Crystal	Symmetry	Case	Method	Remark	Surface energy [J/m²]
antiperovskite MgCo₃C	-	(100) surface	r²SCAN	-	2.07
TiGeTe₆	C2/m	(201) surface	r²SCAN+rVV10	-	0.22
Rb2Sb4S7	P21/c	(001) surface	r²SCAN	-	0.16
Ta₃B₂	P4/mbm	(201) surface	GGA-PBEsol	-	3.37
Hf₂ZrN	Cmmm	(021) surface	r²SCAN	-	2.19
SnTaNbO6	Cm	(10-1) surface	r²SCAN	-	0.55
Lu7Y8RuO16(O2)8	Cm	(001) surface	r²SCAN	may be polar	0.98
Bi₂CdS₄	R3̄m	(0001) surface	r²SCAN+rVV10	-	0.14
YAl	Pm3̄m	(100) surface	r²SCAN	-	1.44
YGa₃₁O₄₈	P1	(012̄) surface	r²SCAN	-	1.29
La₂InTe	R3̄m	(101̄4) surface	r²SCAN+rVV10	-	0.64
MoNiP₂	P6₃/mmc	(112̄8) surface, no spin	r²SCAN	-	1.73
GaAl₃O₆	R3̄	(0001) surface	r²SCAN	-	1.52
Ca₃Au₄Ga₄	Immm	(121) surface	r²SCAN	-	0.79
Fe₃Pd₈	C2/m	(112) surface	r²SCAN	-	1.75
Hf2Ni7	C2/m	(001) surface, no spin	r²SCAN	-	2.48
Pt₅Ge₂	P4/mmm	(101) surface	r²SCAN	-	1.32
Zr₂Fe₃Ge	P6₃/mmc	(202̄3) surface	r²SCAN	-	2.27
SmNb₂N₄	Pnma	(100) surface	r²SCAN	-	1.53
Cs₂NaSbCl₆ double perovskite	-	(311) surface	r²SCAN+rVV10	-	0.30
Ti₂InN MAX phase	-	(202̄1) surface	r²SCAN	-	1.63
TbFeAl	Amm2	(100) surface	r²SCAN	-	1.56
Rb2CdSnTe4	I-42m	(100) surface	r²SCAN+rVV10	-	0.30
Ca₃Ir₄Ge₄	I4̄3m	(110) surface	r²SCAN	-	1.32
Ti4MoIr3	I4/mmm	(103) surface	r²SCAN	-	2.59
MgBeSn₂P₄	I4̄	(116) surface	r²SCAN	may be polar	0.93
Zr₃SiN₂	P6₃/mmc	(101̄1) surface	r²SCAN	-	1.81
BaAg₂S₂	P3̄m1	(101̄3) surface	r²SCAN+rVV10	-	0.57
Y₃Si₆N₁₁	P4bm	(101) surface	r²SCAN	may be polar	2.25
Mg2Ag6Ga3	P-1	(001) surface	r²SCAN	-	0.88
chalcocyanite (copper(II) sulfate)	-	(110) surface	r²SCAN	-	0.48
Rb3InBi2	Ibam	(121) surface	r²SCAN+rVV10	perhaps lowered by a distortion	0.27